{"compound": "bare Ir(111) surface", "system": "ordered monolayer of the carboxylic acid C13H10O2 (R-COOH → RCOO* + ½ H2, R = biphenyl-4-yl), 5.24 molecules per nm², 2 per cell", "method": "r2SCAN+rVV10 on rev-vdW-DF2 geometries", "remark": "not checked against measurements", "work function of the bare surface [eV]": 5.65}
{"compound": "bare Ni(111) surface", "system": "ordered monolayer of the alkyne C20H38 (R-C≡CH → RCC* + ½ H2, R = octadecyl), 4.81 molecules per nm², 1 per cell", "method": "optB88-vdW on rev-vdW-DF2 geometries", "remark": "not checked against measurements; noisy by about 0.05 eV", "work function of the bare surface [eV]": 5.39}
{"compound": "bare Cu(110)", "system": "ordered monolayer of the carboxylic acid C11H5F17O2 (R-COOH → RCOO* + ½ H2, R = 1H,1H,2H,2H-perfluorodecyl), 3.19 molecules per nm², 2 per cell", "method": "optB88-vdW on rev-vdW-DF2 geometries", "remark": "not checked against measurements; noisy by about 0.05 eV", "work function of the bare surface [eV]": 4.78}
{"compound": "bare (100) surface of TiN", "system": "ordered monolayer of the phosphonic acid C11H26NO3P (R-PO(OH)2 → RPO3H* + ½ H2, R = 11-aminoundecyl), 3.74 molecules per nm², 1 per cell", "method": "optB88-vdW on rev-vdW-DF2 geometries", "remark": "not checked against measurements; noisy by about 0.05 eV", "work function of the bare surface [eV]": 3.20}
{"compound": "bare Ru(0001) surface", "system": "ordered monolayer of the carboxylic acid C7H5F9O2 (R-COOH → RCOO* + ½ H2, R = 1H,1H,2H,2H-perfluorohexyl), 2.27 molecules per nm², 1 per cell", "method": "optB88-vdW on rev-vdW-DF2 geometries", "remark": "not checked against measurements; noisy by about 0.05 eV", "work function of the bare surface [eV]": 5.32}
{"compound": "bare CoSi2(111), ending in a Si-Co-Si trilayer", "system": "ordered monolayer of the amine C10H6F17N (R-NH2 → RNH2*, R = 1H,1H,2H,2H-perfluorodecyl), 3.28 molecules per nm², 2 per cell", "method": "optB88-vdW on rev-vdW-DF2 geometries", "remark": "not checked against measurements; noisy by about 0.05 eV", "work function of the bare surface [eV]": 5.32}
{"compound": "bare RuO2(110)", "system": "ordered monolayer of the amine C4H11N (R-NH2 → RNH2*, R = butyl), 5.1 molecules per nm², 2 per cell", "method": "BEEF-vdW on rev-vdW-DF2 geometries", "remark": "not checked against measurements; r2SCAN+rVV10's magnetism here may be an artefact", "work function of the bare surface [eV]": 5.78}
{"compound": "bare (110) surface of RuAl", "system": "ordered monolayer of the amine C10H6F17N (R-NH2 → RNH2*, R = 1H,1H,2H,2H-perfluorodecyl), 2.28 molecules per nm², 2 per cell", "method": "optB88-vdW on rev-vdW-DF2 geometries", "remark": "not checked against measurements; r2SCAN+rVV10's magnetism here may be an artefact; noisy by about 0.05 eV", "work function of the bare surface [eV]": 4.93}
{"compound": "bare WC(0001), ending in W", "system": "ordered monolayer of the thiol C6H6S (R-SH → RS* + ½ H2, R = phenyl), 3.42 molecules per nm², 1 per cell", "method": "BEEF-vdW on rev-vdW-DF2 geometries", "remark": "not checked against measurements", "work function of the bare surface [eV]": 5.09}
{"compound": "bare Nb(110)", "system": "ordered monolayer of the carboxylic acid C9H18O2 (R-COOH → RCOO* + ½ H2, R = octyl), 4.34 molecules per nm², 1 per cell", "method": "rev-vdW-DF2", "remark": "not checked against measurements", "work function of the bare surface [eV]": 4.68}
{"compound": "bare θ-TaN(0001), ending in Ta", "system": "ordered monolayer of the phosphonic acid C6H7O3P (R-PO(OH)2 → RPO3H* + ½ H2, R = phenyl), 3.36 molecules per nm², 1 per cell", "method": "r2SCAN+rVV10 on rev-vdW-DF2 geometries", "remark": "not checked against measurements", "work function of the bare surface [eV]": 5.24}